Calculated properties

| formula | system | method | remark | total electron impact ionisation cross-section at 15 eV [Å²] | total electron impact ionisation cross-section at 20 eV [Å²] | total electron impact ionisation cross-section at 30 eV [Å²] | total electron impact ionisation cross-section at 50 eV [Å²] | total electron impact ionisation cross-section at 70 eV [Å²] | total electron impact ionisation cross-section at 100 eV [Å²] |
|---|---|---|---|---|---|---|---|---|---|
| gaseous GaF3(CO) | name: carbonyltrifluorogallium | binary-encounter-Bethe (BEB) theory on G0W0 levels//ωB97X-D3(BJ) | not checked against measurements | 0.0593 | 1.26 | 3.89 | 6.91 | 8.22 | 8.86 |